{"formula": "Ga₇InSb₈", "sg": "F-43m, cubic", "case": "electrons as charge carriers", "xc": "r²SCAN+SOC", "remark": "The undoped crystal's own electrons and holes change the coefficient by 10 μV/K or more up to 10¹⁸ per cm³ at 600 K and up to 10¹⁹ at 900 K, and the second set's often at heavier doping and lower temperature too. Those values hang on the gap, and on giving electrons and holes the same relaxation time. r2SCAN usually makes a gap too narrow. HSE06 gives these bands a gap of 0.42 eV", "thermoelectric power (TEP) at 900 K with doping of 1e+18 per cubic centimetre [μV/K]": -130, "thermoelectric power (TEP) at 900 K with doping of 1e+19 per cubic centimetre [μV/K]": -219, "thermoelectric power (TEP) at 900 K with doping of 1e+20 per cubic centimetre [μV/K]": -177}
{"formula": "UK₄O₅", "sg": "P-1, triclinic", "case": "holes in the valence band", "xc": "HSE06+SOC", "remark": "The holes are so heavy that they may hop rather than move in bands, which the calculation assumes", "thermoelectric power (TEP) at 900 K with doping of 1e+18 per cubic centimetre [μV/K]": 832, "thermoelectric power (TEP) at 900 K with doping of 1e+19 per cubic centimetre [μV/K]": 634, "thermoelectric power (TEP) at 900 K with doping of 1e+20 per cubic centimetre [μV/K]": 435, "thermoelectric power (TEP) at 900 K with doping of 1e+21 per cubic centimetre [μV/K]": 233}